We ran rev-vdW-DF2 on the reaction Ru(C6H6)(chd)(g) + 5 H2(g) → Ru(s) + 6 C2H4(g) (chd: 1,3-cyclohexadiene) (remark: this method missed its lab check, putting depositions too far uphill) and found that its E_elec(products) − E_elec(reactants) is 0.36 eV, its ΔG_rxn (200 °C, each gas at 1 bar) is -0.12 eV, its ΔG_rxn (300 °C, each gas at 1 bar) is -0.34 eV and its ΔG_rxn (400 °C, each gas at 1 bar) is -0.54 eV. When the reaction Mo(PF3)6(g) + 18 CH3CH(CH3)OH(g) → Mo(s) + 18 CH3C(CH3)O(g) + 6 PH3(g) + 18 HF(g) is calculated with RPBE//rev-vdW-DF2 (remark: this method missed its lab check, putting depositions too far uphill), the E_elec(products) − E_elec(reactants) is 18.54 eV, the ΔG_rxn (200 °C, each gas at 1 bar) is -2.80 eV, the ΔG_rxn (300 °C, each gas at 1 bar) is -6.55 eV and the ΔG_rxn (400 °C, each gas at 1 bar) is -10.32 eV.